- BeZn₃Te₄ [P-43m]: DFT (LDA) energy of formation -0.38 eV/atom
- MnGe₄Se₅, film, in (100) orientation,, about 9 Å thick, with Sn for the outermost Ge: hybrid DFT (HSE06) largest spin moment on one atom 4.477 μB
- Cu₂ZrS₃ [P2₁/m], two-dimensional structure, 1 layer: r2SCAN+D3(BJ) calculated smallest direct gap 0.855 eV
- SrI2 [Pbca], Te substituting for I (3-fold site), 1 in 16: AM05 (remark: doubtful: differences from other cells or methods may come from unequal k-meshes, smearings or other settings) largest spin moment on one atom 0.816 μB
- Ag2CdSiS4 [Pmn21]: MACE-MPA-0 (machine-learned potential) shear modulus (Hill average) 15.36 GPa, Young's modulus (Hill average) 41.96 GPa, Poisson's ratio (Hill average) 0.366
- Ag₆Al, film, in (101) orientation,, about 9 Å thick ({771} on the underlying cubic axes), with Zn for the outermost Ag: hybrid DFT (HSE06) calculated band gap 0.00 eV
- Cd₄Hg₃S₆Se [R3m], neutral cadmium vacancy defect (Vac_Cd) (site 2 of 4), 42-atom cell: DFT (r2SCAN) mean outward shift of the defect site's first shell of neighbours -0.055 Å, largest shift of a host atom 0.144 Å
- (11-20) HgAlSCl surface [P3m1], 3.6 Å film: DFT-PBEsol ionization energy 4.84 eV
- Pt3Cu5 [R-3m], neutral Pt-on-Cu antisite (site 1 of 3), 32-atom cell: hybrid DFT (HSE06) density of states within about 0.4 eV of the Fermi level 0.371 states/eV per atom
- Al₄PAs₃ [Pmn2₁], titanium substitutional on aluminum (Ti_Al) (site 3 of 4), 1 in 16: hybrid DFT (HSE06) (remark: doubtful) calculated widest gap near the Fermi level 1.459 eV, calculated gap between filled and empty levels 1.459 eV
- Hf₆TiC₅N₂ [Cm], neutral hafnium vacancy defect (Vac_Hf) (site 6 of 6), 42-atom cell: DFT-PBEsol density of states within about 0.4 eV of the Fermi level 0.196 states/eV per atom
- MnRe₅Cd₂Ge₄ [Cmmm]: MACE-MPA-0 (machine-learned potential) (remark: not the ground state) shear modulus (Hill average) 56.05 GPa, Young's modulus (Hill average) 147.8 GPa, highest zone-centre vibration of the computed cell 206.7 cm⁻¹, Poisson's ratio (Hill average) 0.318, longitudinal speed of sound in a polycrystal 4.272 km/s, transverse speed of sound in a polycrystal 2.206 km/s
- Hf₆RuAl₂ [P-62m], neutral hafnium vacancy defect (Vac_Hf) (13-fold site), 27-atom cell, from the pure elements: DFT-PBEsol defect formation energy 3.12 eV
- Nb₅Si₃ [P6₃/mcm], potassium substitutional on niobium (K_Nb) (8-fold site), 1 in 20: GAM substitution energy 8.54 eV
- Ge3Si [R3m]: DFT (r2SCAN) lattice constant a 3.968 Å, lattice constant c 38.81 Å
- Hf₃Zr₃CN₃ [P1], titanium substitutional on zirconium (Ti_Zr) (next to 2 C and 4 N), 1 in 9: PET-MAD-S 1.6 (machine-learned potential) substitution energy 0.48 eV
- Y₂ZrPd₉ [P4/mmm]: mTASK density of states within about 0.4 eV of the Fermi level 0.291 states/eV per atom
- HfGeO₄ [I4₁/amd]: rVV10 calculated widest gap near the Fermi level 4.242 eV, calculated gap between filled and empty levels 4.242 eV
- K₄Ag₂SbBi [Amm2]: HSE12 calculated widest gap near the Fermi level 1.821 eV, calculated gap between filled and empty levels 1.821 eV
- MgInF₅ [C2/c], neutral fluorine vacancy defect (Vac_F) (site 1 of 3), 28-atom cell: DFT-PBEsol (remark: doubtful: differences from other cells or methods may come from unequal k-meshes, smearings or other settings) largest spin moment on one atom 0.141 μB
- SrPtIn [P213]: hybrid DFT (HSE06) (remark: doubtful: it includes the strain energy of another functional's geometry) energy of formation -0.77 eV/atom
- PtZn₂Al [P6₃/mmc], tin substitutional on aluminum (Sn_Al), 1 in 8: DFT (r2SCAN) lattice constant a 4.262 Å, lattice constant c 8.000 Å, mean distance from the doped site to its 3 nearest neighbours 2.567 Å, change in volume per atom 1.781 %
- TaMo₂ [P-3m1], rhenium substitutional on molybdenum (Re_Mo) (next to 2 Mo and 6 Ta), 1 in 24: hybrid DFT (HSE06) substitution energy -0.66 eV
- (110) In₅S₇ surface [C2/m], 3.6 Å film: DFT (r2SCAN) mean distance to the nearest neighbour 2.456 Å, distance between the film's outermost nuclei 3.436 Å, shortest distance between two atoms 2.368 Å
- Ca₂Zn₃Ga₄Al [P-4m2], neutral calcium vacancy defect (Vac_Ca), 40-atom cell: DFT (r2SCAN) mean outward shift of the defect site's first shell of neighbours -0.022 Å, largest shift of a host atom 0.079 Å
- In₅Ga₃As₈ [Pm], tellurium substitutional on arsenic (Te_As) (site 4 of 8), 1 in 16: hybrid DFT (HSE06) calculated widest gap near the Fermi level 0.402 eV, calculated gap between filled and empty levels 0.000 eV
- Be₂SnSiP₄ [I-4]: HISS calculated band gap 1.96 eV
- (10-10) Ca₃Bi₂Sb surface [P6₃/mcm], 21.5 Å film: DFT-PBEsol (remark: doubtful) surface energy 0.58 J/m2
- Mg₂NbRh₄In [P4/mmm], aluminum substitutional on indium (Al_In), 1 in 4: DFT (r2SCAN) substitution energy -0.95 eV
- LaYInGa [P4mm]: r2SCAN+SOC volume 26.7 Å³/atom
- La₃CrAlS₇ [P6₃]: hybrid DFT (HSE06) (remark: doubtful) calculated widest gap near the Fermi level 1.809 eV
- TiGeTe₆ [C2/m]: PET-OMat-S+D3(BJ) (machine-learned potential) lowest optical phonon at the zone centre (negative if imaginary) 23.14 cm⁻¹